DFT results

[RPBE//rev-vdW-DF2] the reaction SiIOCH(CH2N(CH3)2)(CH3)* → dmap* + SiI* on Ni-terminated δ-Ni2Si(100) (axes b < a < c), dmap: 1-dimethylamino-2-propoxide (remark: further bonds break past the saddle): activation barrier from the adsorbed reactant = 1.22 eV
[RPBE//rev-vdW-DF2] bond cleavage in SiBrCH3* yielding CH3* and SiBr* on a hexagonal MoSi2(10-11) surface terminated by Si atoms: activation barrier from the adsorbed reactant = 1.19 eV